DFT results

HSE06 on r2SCAN geometries run on amorphous In-Ga-Zn oxide (In:Ga:Zn = 3:2:1), O atom (bonded to 2 In, 1 Ga and 1 Zn; to 1 In, 1 Ga and 1 Zn without the defect; 2.92 Å from the defect) at an O vacancy holding two H (charge 0; as two H on metals; the missing O was bonded to 1 In, 1 Ga and 1 Zn; nearest metals Ga at 1.8 Å, Zn at 1.9 Å, In at 2.2 Å, Ga at 3.2 Å and Ga at 3.5 Å) (remark: such values missed their lab check; a learned potential made the glass; the sign means little, as η is near 1) finished: C_Q(¹⁷O) = 3.62 MHz
HSE06 on r2SCAN geometries run on a-GaZnO (Ga:Zn = 2:1), O atom (bonded to 2 Ga and 2 Zn; 2.44 Å from the defect) at interstitial H (charge -1; as H on metal; nearest metals Ga at 1.7 Å, Zn at 1.8 Å, Ga at 2.2 Å, Zn at 3.0 Å and Ga at 3.1 Å) (remark: such values missed their lab check; a learned potential made the glass; usually not the lowest form at this charge) finished: C_Q(¹⁷O) = -3.56 MHz
LAK on r2SCAN geometries run on a-InZnO (In:Zn = 1:5), O atom (bonded to 4 Zn at 1.89 to 2.02 Å), defect-free, quenched sample 3 (remark: such values missed their lab check; a learned potential made the glass) finished: C_Q(¹⁷O) = 1.35 MHz
HSE06 on r2SCAN geometries run on amorphous In-Zn oxide (In:Zn = 2:1), O atom (bonded to 2 In and 2 Zn; 2.70 Å from the defect) at an O vacancy with one H 2.8 Å away (charge -1; as H on metal; the missing O was bonded to 3 In; the metals nearest to the vacant site are In at 1.4 Å, Zn at 2.0 Å, Zn at 2.4 Å, In at 2.5 Å and Zn at 3.2 Å) (remark: such values missed their lab check; a learned potential made the glass; the structure isn't a minimum in HSE06; it may ionize in a larger cell; metals trap two of the electrons, and in HSE06 such forms are almost never as stable as charge +1) finished: C_Q(¹⁷O) = -2.22 MHz
r²SCAN run on amorphous indium gallium zinc oxide with an atomic ratio of In:Ga:Zn = 1:1:2, O atom (bonded to 2 In and 1 Ga; 2.82 Å from the defect) at interstitial H (charge +1; as a hydroxyl; nearest metals Ga at 2.5 Å, In at 2.6 Å, In at 2.7 Å, Ga at 2.9 Å and Zn at 3.0 Å) (remark: such values missed their lab check; a learned potential made the glass) finished: C_Q(¹⁷O) = 5.32 MHz, quadrupole asymmetry parameter η = 0.56
HSE06 on r2SCAN geometries run on a-GaZnO (Ga:Zn = 1:1), O atom (bonded to 3 Ga; 4.00 Å from the defect) at interstitial H (charge +1; as a hydroxyl; nearest metals Zn at 2.3 Å, Zn at 2.4 Å, Zn at 2.4 Å, Zn at 2.6 Å and Ga at 3.6 Å) (remark: such values missed their lab check; a learned potential made the glass) finished: C_Q(¹⁷O) = 5.00 MHz
HSE06 on r2SCAN geometries run on a-InZnO (In:Zn = 1:2), O atom (bonded to 1 In and 3 Zn; 3.48 Å from the defect) at interstitial H (charge +1; as a hydroxyl; nearest metals Zn at 2.5 Å, In at 2.6 Å, Zn at 2.6 Å, Zn at 2.6 Å and In at 3.0 Å) (remark: such values missed their lab check; a learned potential made the glass; includes a lasting rearrangement of the glass) finished: C_Q(¹⁷O) = 2.95 MHz
HSE06 on r2SCAN geometries run on a-InGaO (In:Ga = 3:1), O atom (bonded to 2 In and 1 Ga; 2.57 Å from the defect) (the higher in coupling of 2 such) at interstitial H (charge +1; as a hydroxyl; nearest metals In at 2.7 Å, In at 2.7 Å, In at 2.8 Å, Ga at 3.1 Å and In at 3.5 Å) (remark: such values missed their lab check; a learned potential made the glass) finished: C_Q(¹⁷O) = 6.48 MHz
HSE06 on r2SCAN geometries run on a-InGaO (In:Ga = 1:5), O atom (bonded to 3 Ga; 2.83 Å from the defect) at an O vacancy holding one H (charge -1; as H on metal; the missing O was bonded to 1 In and 2 Ga; nearest metals In at 1.8 Å, Ga at 2.0 Å, Ga at 2.2 Å, Ga at 3.3 Å and Ga at 3.5 Å) (remark: such values missed their lab check; a learned potential made the glass; metals trap two of the electrons, and in HSE06 such forms are almost never as stable as charge +1) finished: C_Q(¹⁷O) = 5.82 MHz
r2SCAN with semicore states run on a-InZnO (In:Zn = 1:3), O atom (bonded to 1 In and 3 Zn at 1.95 to 2.48 Å), defect-free, quenched sample 7 (remark: such values missed their lab check; a learned potential made the glass) finished: C_Q(¹⁷O) = 4.25 MHz
LAK on r2SCAN geometries run on amorphous indium gallium zinc oxide with an atomic ratio of In:Ga:Zn = 2:3:1, O atom (bonded to 3 Ga at 1.85 to 1.92 Å), defect-free, quenched sample 7 (remark: such values missed their lab check; a learned potential made the glass) finished: C_Q(¹⁷O) = 5.80 MHz
r²SCAN run on amorphous InGaZnO4 cooled from the melt at 3 K/ps, O atom (bonded to 2 Ga and 1 Zn; 2.67 Å from the defect) at an O vacancy with one H 2.2 Å away (charge -1; as H on metal; the missing O was bonded to 2 Ga and 1 Zn; the metals nearest to the vacant site are Ga at 1.6 Å, Ga at 1.6 Å, Zn at 2.1 Å, Ga at 3.2 Å and Zn at 3.4 Å) (remark: such values missed their lab check; a learned potential made the glass; metals trap two of the electrons, and in HSE06 such forms are almost never as stable as charge +1) finished: C_Q(¹⁷O) = 5.19 MHz, quadrupole asymmetry parameter η = 0.52
r²SCAN run on amorphous Ga2O3, O atom (bonded to 3 Ga; 2.84 Å from the defect) at an O vacancy holding one H (charge +1; as H on metal; the missing O was bonded to 3 Ga; nearest metals Ga at 1.9 Å, Ga at 2.2 Å, Ga at 2.2 Å, Ga at 3.2 Å and Ga at 3.4 Å) (remark: such values missed their lab check; a learned potential made the glass; the sign means little, as η is near 1) finished: C_Q(¹⁷O) = 4.70 MHz, quadrupole asymmetry parameter η = 0.90
HSE06 on r2SCAN geometries run on amorphous In-Ga oxide (In:Ga = 2:1), O atom (bonded to 4 In; 3.89 Å from the defect) at an O vacancy holding one H (charge -1; as H on metal; the missing O was bonded to 2 In and 1 Ga; nearest metals In at 1.9 Å, In at 2.0 Å, Ga at 2.8 Å, In at 3.4 Å and In at 3.4 Å) (remark: such values missed their lab check; a learned potential made the glass; it may ionize in a larger cell; metals trap two of the electrons, and in HSE06 such forms are almost never as stable as charge +1; includes a lasting rearrangement of the glass) finished: C_Q(¹⁷O) = -2.04 MHz
HSE06 on r2SCAN geometries run on amorphous indium gallium zinc oxide with an atomic ratio of In:Ga:Zn = 5:1:3, O atom (bonded to 3 In and 1 Zn; 3.35 Å from the defect) at an O vacancy (charge +2; the missing O was bonded to 2 In and 2 Zn; nearest metals In at 2.1 Å, Zn at 2.4 Å, In at 2.5 Å, Zn at 2.7 Å and Zn at 2.9 Å) (remark: such values missed their lab check; a learned potential made the glass; includes a lasting rearrangement of the glass) finished: C_Q(¹⁷O) = -1.97 MHz
HSE06 on r2SCAN geometries run on amorphous In-Ga oxide (In:Ga = 1:2), O atom (bonded to 1 In and 2 Ga; 3.26 Å from the defect) at interstitial H (charge -1; as a hydroxyl; nearest metals Ga at 2.5 Å, Ga at 2.6 Å, In at 2.9 Å, In at 3.1 Å and Ga at 3.3 Å) (remark: such values missed their lab check; a learned potential made the glass; it may ionize in a larger cell; metals trap two of the electrons, and in HSE06 such forms are almost never as stable as charge +1) finished: C_Q(¹⁷O) = 4.41 MHz
LAK on r2SCAN geometries run on a-InZnO (In:Zn = 1:1), O atom (bonded to 3 In and 1 Zn; 2.97 Å from the defect) at an O vacancy holding one H (charge +1; as H on metal; the missing O was bonded to 3 In; nearest metals In at 1.9 Å, In at 2.3 Å, In at 2.6 Å, Zn at 3.3 Å and Zn at 3.3 Å) (remark: such values missed their lab check; a learned potential made the glass; includes a lasting rearrangement of the glass) finished: C_Q(¹⁷O) = 1.33 MHz
LAK on r2SCAN geometries run on amorphous indium gallium zinc oxide with an atomic ratio of In:Ga:Zn = 3:1:1, O atom (bonded to 4 In at 2.13 to 2.23 Å), defect-free, quenched sample 5 (remark: such values missed their lab check; a learned potential made the glass; the sign means little, as η is near 1) finished: C_Q(¹⁷O) = -1.56 MHz
r²SCAN run on a-InGaO (In:Ga = 1:1), O atom (bonded to 1 In and 2 Ga; 3.26 Å from the defect) at an O vacancy (charge +2; the missing O was bonded to 1 In and 2 Ga; nearest metals In at 2.4 Å, Ga at 2.9 Å, In at 3.3 Å, Ga at 3.4 Å and Ga at 3.5 Å) (remark: such values missed their lab check; a learned potential made the glass; includes a lasting rearrangement of the glass) finished: C_Q(¹⁷O) = 4.66 MHz, quadrupole asymmetry parameter η = 0.40
LAK on r2SCAN geometries run on amorphous indium gallium zinc oxide with an atomic ratio of In:Ga:Zn = 2:1:1, O atom (bonded to 2 In and 1 Ga; to 3 In and 1 Ga without the defect; 3.19 Å from the defect) at an O vacancy (charge 0; the missing O was bonded to 1 In, 2 Ga and 1 Zn; nearest metals Ga at 1.6 Å, Ga at 1.6 Å, In at 2.2 Å, Zn at 2.4 Å and In at 3.7 Å) (remark: such values missed their lab check; a learned potential made the glass; the sign means little, as η is near 1) finished: C_Q(¹⁷O) = -3.59 MHz
LAK on r2SCAN geometries run on amorphous In-Zn oxide (In:Zn = 5:1), O atom (bonded to 3 In at 2.03 to 2.09 Å), defect-free, quenched sample 7 (remark: such values missed their lab check; a learned potential made the glass) finished: C_Q(¹⁷O) = 4.77 MHz
r2SCAN with semicore states run on amorphous In-Ga-Zn oxide (In:Ga:Zn = 1:4:1), O atom (bonded to 3 Ga at 1.79 to 1.95 Å), defect-free, quenched sample 4 (remark: such values missed their lab check; a learned potential made the glass) finished: C_Q(¹⁷O) = 5.18 MHz
LAK on r2SCAN geometries run on amorphous In-Ga-Zn oxide (In:Ga:Zn = 1:2:1), O atom (bonded to 2 In and 1 Ga at 1.83 to 2.12 Å), defect-free, quenched sample 7 (remark: such values missed their lab check; a learned potential made the glass) finished: C_Q(¹⁷O) = 4.52 MHz
HSE06 on r2SCAN geometries run on amorphous indium gallium zinc oxide with an atomic ratio of In:Ga:Zn = 5:1:6, O atom (bonded to 2 In and 1 Ga; 2.95 Å from the defect) at an O vacancy with one H 2.7 Å away (charge -1; as H on metal; the missing O was bonded to 2 In and 2 Zn; the metals nearest to the vacant site are In at 1.7 Å, Zn at 1.9 Å, In at 2.0 Å, Zn at 2.7 Å and Ga at 3.6 Å) (remark: such values missed their lab check; a learned potential made the glass; it may ionize in a larger cell; metals trap two of the electrons, and in HSE06 such forms are almost never as stable as charge +1) finished: C_Q(¹⁷O) = 5.34 MHz